First-principles data

At the LC-ωPBE-D3(BJ)/SMD//B3LYP-D4 with no outer waters level, the aqueous equilibrium [AsO2(HO2)(OH)]⁻ + H2O2 ⇌ [AsO2(HO2)2]⁻ + H2O (ligand, in any protonation state: peroxide) (remark: not checked against measurements, and ωB97M-V/SMD's mean absolute error on binding constants is 8.1 log units) shows a base-10 logarithm of the equilibrium constant at 25 °C of -4.0.
According to r²SCAN, O in the asymmetric 52.2° Σ75 (3 4̄ 0)/(2 1̄1 10) boundary of a bcc Mo bicrystal (energetically lowest configuration sampled, 1.34 solute atoms per square nanometre) (remark: not checked against measurements) has an E_seg relative to the most stable site in bulk Mo, averaged per solute atom (negative if bound) of -2.73 eV.
According to r2SCAN+rVV10, tetrakis(dimethylamido)hafnium adsorbed on a full inhibitor layer of C6H6 (bound by C6H6 → C6H6*; 2.5 per nm²) on bare Ru(0001) (1.57 nm² cell) (remark: not checked against measurements) has a ΔE_ads for the molecularly adsorbed state (negative = stable) of -0.85 eV.
At the CCSD(T)//ωB97X-D3(BJ) level, the gas-phase ion-pair formation e⁻ + ZnMe(GeH3) → Zn(GeH3)⁺ + CH3⁻ + e⁻ (remark: not checked against measurements) shows a thermochemical threshold Eth(0 K) of 9.87 eV.
At the B2GP-PLYP-D3(BJ)//ωB97X-D3(BJ) level, the gas-phase dissociative electron attachment e⁻ + MoO2(OMe) → MoO(OMe)⁻ + O (remark: not checked against measurements) shows a thermochemical threshold Eth(0 K) of 5.61 eV.
According to DD-RSH-CAM, B on As's site in zinc-blende AlAs (space group F-43m) has an ε(0/-) − Ev of 0.47 eV, an Ec − ε(0/-) of 1.77 eV, an ε(-/2-) − Ev of 0.92 eV and an Ec − ε(-/2-) of 1.32 eV.
At the r²SCAN level, interstitial Mo in a-SiN:H with 20 at.% H (for q = +1, averaged over cells with only the lowest-energy site of each counted) (remark: this method missed its lab check; the glass is a bond-switching model) shows a dNN of Mo of 1.71 Å.
At the one-shot HSE06 on r2SCAN+rVV10 orbitals and geometries level, a substrate-free ZrO₂ film 6 cation layers thick, cut parallel to the (110) plane of the tetragonal P42/nmc crystal (H₂O adsorbed on both surfaces at 4 per 26 Å² each, indexed to lattice parameters 3.6, 3.6 and 5.2 Å) (remark: the same calculation in r2SCAN+rVV10 missed its lab check) shows an E_surf (mean of both faces, relative to the crystal and free H2O at 0 K) of -0.76 J m-2 and a [E(slab + n H₂O) − E(bare slab) − n E(H₂O)]/n of -1.048 eV.